formula, symmetry, case, functional, remark, result
YNiC2, Amm2, "r2SCAN structure, axes a < b < c", LAK + Boltzmann transport with a constant relaxation time, the same calculation in r2SCAN missed its lab check on Hall coefficients for a constant mean free path; the lattice has imaginary phonons at 295 K in one or more functionals; a component's sign depends on the scattering that is assumed; so anisotropic that a polycrystal's value can lie far from the mean, ordinary weak-field Hall coefficient at 295 K (negative if electron-like) (field along a) 33.4 ×10⁻¹⁰ m³/C; ordinary weak-field Hall coefficient at 295 K (negative if electron-like) (field along b) 0.052 ×10⁻¹⁰ m³/C; ordinary weak-field Hall coefficient at 295 K (negative if electron-like) (field along c) 0.856 ×10⁻¹⁰ m³/C; ordinary weak-field Hall coefficient at 295 K (negative if electron-like) (averaged over directions) 11.4 ×10⁻¹⁰ m³/C
reaction Al(CH3CH(CH2)CH3)2* → Al(CH3CH(CH2)CH3)* + CH3CH(CH2)CH3* on Al-terminated θ-CuAl2(001), -, -, harmonic transition-state theory on optB88-vdW//rev-vdW-DF2, the same calculation in rev-vdW-DF2 missed its lab check on barriers, "log10 of the forward rate constant in s⁻¹ (200 °C) 9.3; log10 of the forward rate constant in s⁻¹ (300 °C) 9.8; log10 of the forward rate constant in s⁻¹ (400 °C) 10.2; log10 of the backward rate constant in s⁻¹ (300 °C, per site at unit coverages) 9.7"
"InMe3 adsorbed on AlN(0001), with NH2 on three in four of the top Al atoms and NH3 on the rest", -, "coverage 1.00 per nm², intact", r2SCAN+rVV10, the slab has an unscreened polarization field, net Bader charge on the adsorbate -0.08 e; vacuum level shift on adsorption 0.78 eV
a Si dangling bond (backed by two Si and one O) near the interface of HfO2/SiO2 on Si(001), -, "0.6 Å into the Si from interface 1, the upper (001) face of Si against SiO2, total charge 0, reaction: Si-H → bare Si + H on a nearby anion", RPBE, one path at one site in one model; the same calculation in HSE06 missed its lab check, forward barrier 3.05 eV
EtCp adsorbed on Si-terminated NiSi2(111), -, -, r2SCAN+rVV10//rev-vdW-DF2, the same calculation in rev-vdW-DF2 missed its lab check, formation energy (against CH4(g) and H2(g)) 6.98 eV
gaseous Fe(CO)3(SMe2)⁺, -, "doublet, cation of: tricarbonyl(dimethyl sulfide)iron", B2GP-PLYP-D3(BJ)//ωB97X-D3(BJ), a ground state's spin is unsure, electronic energy of the quartet relative to the doublet 0.28 eV
[Mo(OH)5(H2O)]⁻ dissolved in water, -, "distorted octahedral, triplet", ωB97M-V/SMD//B3LYP-D4 with no outer waters, -, lowest Wiberg bond order from Mo to hydroxide 0.52; highest Wiberg bond order from Mo to hydroxide 0.80; Wiberg bond order from Mo to water 0.21
an O vacancy near the interface of monoclinic HfO2(001) on amorphous SiO2, -, "0.6 Å into the amorphous SiO2 from interface 1, total charge 0, reaction: the O vacancy + H2 → 2 H on its cations", r2SCAN+rVV10, one path at one site in one model; not checked against measurements, energy of the initial state relative to the neutral site alone and H2 in the gas 1.60 eV; energy of the final state relative to the neutral site alone and H2 in the gas 0.13 eV
Cl-atom loss on electron ionization of gaseous MoO2ClI (products: MoO2I⁺ + Cl + 2 e⁻), -, -, B2GP-PLYP-D3(BJ)//ωB97X-D3(BJ), not checked against measurements, thermochemical threshold energy at 0 K 13.05 eV
"dissociative (e,2e) reaction of gas-phase GeH2I leading to neutral GeHI and the H⁺ ion", -, -, CCSD(T)//ωB97X-D3(BJ), not checked against measurements, thermochemical threshold energy at 0 K 15.55 eV
a-InGaZnO4 model prepared by cooling at 270 K/ps, -, "O atom (bonded to 3 In and 1 Zn; 3.08 Å from the defect) at an O vacancy holding one H (charge +1; as H on metal; the missing O was bonded to 1 In and 2 Zn; nearest metals Zn at 1.8 Å, In at 2.2 Å, Zn at 2.3 Å, In at 2.8 Å and Ga at 3.1 Å)", r2SCAN, "not checked against measurements; a learned potential made the glass; includes a lasting rearrangement of the glass; without the cell's charged background, about 0.2 eV higher per unit of positive charge; with the core hole its sign may differ", initial-state O 1s binding-energy shift (relative to its element's mean in the defect-free film) 0.57 eV; initial-state O 1s binding-energy shift (relative to the same atom without the defect) 0.35 eV
β-Si3N4(0001) with 6.0 NH2/nm² and 6.0 NH/nm², -, "gain peak (mostly the N-H stretch of weakly hydrogen-bonded NH bonded to two Si) in the infrared difference spectrum (after less before, reacting groups only, field normal to the surface, 20 cm-1 line width) of the step N-H* + Si(nPr)Cl3 → N-Si(nPr)Cl2* + HCl, 1.5 nm² cell", r2SCAN+rVV10, not checked against measurements; the product may have lower forms, "infrared intensity gained (per cell, as that of one line of the same height) 13 km/mol"